DFT results

| formula | space group | case | method | ¹⁴N HFC principal value Aii (lowest in magnitude) [MHz] | ¹⁴N principal hyperfine coupling constant (middle by magnitude) [MHz] | largest-magnitude principal component of the nitrogen-14 hyperfine interaction [MHz] | core-polarization contribution to the ¹⁴N isotropic hyperfine coupling constant [MHz] |
|---|---|---|---|---|---|---|---|
| beta-SiC | - | nitrogen interstitial (N_i), 3C polytype, charge 0, spin 1/2, about C2v symmetry, nucleus: N with 1 C at 1.38 Å and 2 Si at 1.70 Å, part of the defect, 1.38 Å from the atom with the most spin | HSE06 hybrid DFT | 6.25 | -6.56 | -6.91 | -3.43 |
| wurtzite GaN | P63mc | pair made of boron incorporated on the gallium sublattice and boron incorporated on the gallium sublattice (BGa–BGa), charge +1, spin 1/2, about C1 symmetry, nucleus: N with 1 B at 1.60 Å and 2 Ga at 2.00 to 2.01 Å, with the most spin | HSE06 hybrid DFT | -4.52 | -5.48 | 111 | -39.5 |